When SiI$_{2}$N(C(CH$_{3}$)(NCH(CH$_{3}$)$_{2}$))(CH(CH$_{3}$)$_{2}$) adsorbed on the Si-terminated CoSi$_{2}$(111) surface is calculated with rev-vdW-DF2, the largest Si-I bond length inside the adsorbate is 2.61 Å. We ran rev-vdW-DF2 on SiI$_{3}$N(C(CH$_{3}$)(NCH$_{3}$))(CH$_{3}$) on NiSi(111) with mixed Ni–Si termination (remark: a lower, chelated state may have been missed; some starts fell apart, so it may be short-lived) and found that its largest Si-I bond length inside the adsorbate is 2.52 Å. We ran rev-vdW-DF2 on SiCl2I2 adsorbed on Si/Ti-terminated C54-TiSi2(131) (axes a < b < c) (remark: an adsorbate has partly split; some starts fell apart, so it may be short-lived) and found that its largest Si-I bond length inside the adsorbate is 3.05 Å.